Within r2SCAN, monoclinic V-Co-Ni compound VCo2Ni2 (C2/m, monoclinic) is found to have a calculated band gap of 0.0 eV.
La4Pd3Zn (Pmm2) was studied in r2SCAN, where its calculated band gap equals 0.0 eV.
SrNiGe2Si (I4mm) was studied in HSE06, where its calculated band gap equals 0.0 eV.
Within HSE06, monoclinic Sr2IrP (strontium iridium phosphide) (P21/m, monoclinic) is found to have a calculated band gap of 0.0 eV.
Within HSE06, orthorhombic AuI (gold iodide) (Cmme, orthorhombic) is found to have a calculated band gap of 1.9 eV.
Within HSE06, cubic Rb2LaNpO6 (rubidium lanthanum neptunium oxide) (Fm-3m, cubic) is found to have a calculated band gap of 3.1 eV.
Within r2SCAN, orthorhombic La-Pt-Al compound LaPtAl4 (Cmcm, orthorhombic) is found to have a calculated band gap of 0.0 eV.
Within HSE06, monoclinic TlLuBeF6 (thallium lutetium beryllium fluoride) (P21/m, monoclinic) is found to have a calculated band gap of 6.7 eV.
Within r2SCAN+U, monoclinic Na2NiRhO4 (sodium nickel rhodium oxide) (P2/m, monoclinic) is found to have a calculated band gap of 0.0 eV.
monoclinic Tl2CeDySe4 (thallium cerium dysprosium selenide) (P2/m, monoclinic) was studied in HSE06 (remark: 4f levels left out), where its calculated band gap equals 1.8 eV.
Within r2SCAN+U, rhombohedral Mg2ScUO6 (magnesium scandium uranium oxide) (R3, rhombohedral) is found to have a calculated band gap of 2.7 eV.
tetragonal HfTa2Si2 (hafnium tantalum silicide) (P4/mbm, tetragonal) was studied in r2SCAN, where its calculated band gap equals 0.0 eV.
Within HSE06, rhombohedral Rb2U3HfO12 (rubidium uranium hafnium oxide) (R-3m, rhombohedral) is found to have a calculated band gap of 3.7 eV.
C6H5AgN2S (P212121) was studied in HSE06, where its calculated band gap equals 3.5 eV.
Within HSE06, monoclinic UCl3F (C2/m, monoclinic) is found to have a calculated band gap of 3.1 eV.
monoclinic KTl3U2S6 (potassium thallium uranium sulfide) (C2/m, monoclinic) was studied in HSE06, where its calculated band gap equals 1.9 eV.